DFT results

| crystal | system | functional | remark | energy of the adsorbed products relative to the separated reactants [eV] |
|---|---|---|---|---|
| amorphous HfO2 with 6.7 OH per nm² | reaction Hf(NO3)4 → Hf(NO3)3* + NO3* at a full inhibitor layer of (dimethylamino)trimethylsilane (bound by SiMe3(NMe2) + H* → SiC3H9* + C2H7N; 2.5 per nm²), 1.19 nm² cell | r²SCAN+rVV10 | not checked against measurements; one patch of a glass that a learned potential made | -1.08 |